DFT results

[DFT-LDA] WMoSe2Te2 (space group P3m1): computed widest gap near the Fermi level = 0.494 eV, computed gap between filled and empty levels = 0.494 eV
[DFT-LDA] HfTiGe2 (space group Amm2): computed band gap = 0.00 eV
[DFT (PBE)] SnTiS4 (space group C2/m), 2D sheet, number of layers: 3: work function = 6.33 eV
[rev-vdW-DF2] SnGeSeTe(11-20) surface (space group R3m), 4.2 Å thick film: ionization energy = 4.84 eV